At the RPBE level, a Si dangling bond (backed by one Ge, one O and one Si) near the interface of HfO₂/SiO₂ on Si₀.₇₅Ge₀.₂₅(001) strained to Si (0.6 Å into the Si0.75Ge0.25 from interface 1, the upper (001) face of Si0.75Ge0.25 against SiO2, total charge 0, reaction: Si-H + NH3 → Si-NH2 + H2) (remark: one path at one site in one model; an end point may not be fully relaxed; the products have a lower arrangement; not checked against measurements) shows a product-state energy referenced to the isolated neutral passivated defect and gaseous NH₃ of 1.55 eV. At the r²SCAN level, Si dangling bond back-bonded to two N and one O near the Si₄O₅N₂/Si(001) interface (1.9 Å into the amorphous Si4O5N2 from interface 1, total charge 0, reaction: Si-H + NH3 → Si-NH2 + H2) (remark: one path at one site in one model; an end point may not be fully relaxed; not checked against measurements) shows a product-state energy referenced to the isolated neutral passivated defect and gaseous NH₃ of -0.37 eV.